Simulation summary

Crystal, Case, Functional, Remark, Result
Cl as an interstitial at the interface of GaP on Si(001), 1.69×10¹⁴ per cm², r²SCAN, -, "energy relative to the main interface site (as an interstitial, in the interior of Si) 0.04 eV; energy relative to the main interface site (as an interstitial, in the interface) 0.00 eV; energy relative to the main interface site (as an interstitial, in the interior of GaP) 0.71 eV"
substitutional As on the Si site at the β-Si₃N₄/Si(111) interface, sheet concentration of 1.95×10¹⁴ atoms/cm², r²SCAN, another sort of site lies lower; an idealized interface; this method failed its lab check, "energy relative to the main interface site (in place of Si, in the interior of Si) 0.29 eV; energy relative to the main interface site (in place of Si, in the sixth atomic layer of Si) 0.31 eV; energy relative to the main interface site (in place of Si, in the third atomic layer of Si) 0.00 eV; energy relative to the main interface site (in place of Si, in the second atomic layer of Si) 0.27 eV; energy relative to the main interface site (in place of Si, in the first atomic layer of Si) 0.50 eV; energy relative to the main interface site (in place of N, in the interface) 0.00 eV"
Sb impurity on the Si site at the interface between C54-phase TiSi₂(111) and Si(001), sheet concentration of 1.12×10¹⁴ atoms/cm², r²SCAN, an idealized interface; this method failed its lab check, "energy relative to the main interface site (in place of Si, in the interior of Si) 1.00 eV; energy relative to the main interface site (in place of Si, in the seventh atomic layer of Si) 0.88 eV; energy relative to the main interface site (in place of Si, in the third atomic layer of Si) 0.42 eV; energy relative to the main interface site (in place of Si, in the second atomic layer of Si) 0.20 eV; energy relative to the main interface site (in place of Si, in the first atomic layer of Si) 0.00 eV; energy relative to the main interface site (in place of Si, in the interior of C54-TiSi2) 1.08 eV"
"NiSi(100)/Si(111), O interstitial at the interface", sheet concentration of 1.3×10¹⁴ atoms/cm², r²SCAN, another sort of site lies lower; the contact is strongly strained; an idealized interface; this method failed its lab check, "energy relative to the main interface site (as an interstitial, in the interior of Si) 0.37 eV; energy relative to the main interface site (as an interstitial, in the interface) 0.00 eV; energy relative to the main interface site (in place of Ni, in the interior of NiSi) 2.04 eV; energy relative to the main interface site (as an interstitial, in the interior of NiSi) 2.69 eV"